B2GP-PLYP-D3(BJ)//ωB97X-D3(BJ) gives the gas-phase dissociative electron attachment e⁻ + BH2(OH) → BH(OH) + H⁻ (remark: not checked against measurements) a thermodynamic threshold energy at 0 K of 3.84 eV.
r2SCAN-D4//ωB97X-D3(BJ) gives the gas-phase ion-pair formation e⁻ + MoO2(OMe)2 → MoO2(OMe)⁻ + OCH3⁺ (rearranged) + e⁻ (remark: not checked against measurements) a thermodynamic threshold energy at 0 K of 9.99 eV.